First-principles data

| Crystal | Case | Method | Remark | Oxygen-17 quadrupolar coupling C_Q [MHz] | Asymmetry parameter η of the electric field gradient tensor |
|---|---|---|---|---|---|
| amorphous InGaZnO4 with a low mass density of 5.53 g cm⁻³ | O atom (bonded to 3 In and 1 Zn; 2.57 Å from the defect) at an O vacancy holding two H (charge 0; as two H on metals; the missing O was bonded to 4 In; nearest metals In at 2.1 Å, In at 2.3 Å, In at 2.3 Å, In at 2.5 Å and Zn at 3.5 Å) | r²SCAN | such values missed their lab check; a learned potential made the glass; the structure isn't a minimum in HSE06 | 3.15 | 0.47 |